First-principles data

- SrMg2PtPb (No. 107): MACE-MPA-0 (machine-learned potential) (remark: doubtful: it relaxed to a cell whose proportions differ from the given one's by over 8%; without LO-TO splitting) maximum zone-center phonon frequency (no LO-TO splitting) 243 cm-1